With GLLB-SC, we obtain for strontium dioxide (SrO2) (C2/c, No. 15) ((001) in-plane biaxial strain of -1.5%) a calculated Eg^dir of 5.881 eV. Calculations on BeGeN2 (I-42d) (+1.6% biaxial strain in the (100) plane) with DFT-PBEsol yield a lowest zone-center optical phonon frequency (negative if imaginary) of 251.2 1/cm, a direction-averaged lattice contribution to the thermal conductivity at 300 K of 72.38 W/(m·K), a lattice thermal conductivity perpendicular to the c axis at 300 K of 68.14 W/(m·K), a c-axis lattice thermal conductivity at 300 K of 80.85 W/(m·K) and an isotopically pure lattice thermal conductivity κ_pure at 300 K, averaged over x, y and z of 88.00 W/(m·K). Calculations on ZnIn2TiO6 (R3, No. 146) (-1.5% [0001] uniaxial strain) with SevenNet-l3i5 (machine-learned potential) yield a cell volume per atom of 12 Å^3/atom. Calculations on RbCaSbI6 (P312) with DFT-PBEsol yield a G_VRH of 3.07 GPa, a modulus of elasticity (Hill average) of 8.19 GPa, a c11 of 18.92 GPa, a c12 of 11.11 GPa and a c13 of 6.90 GPa.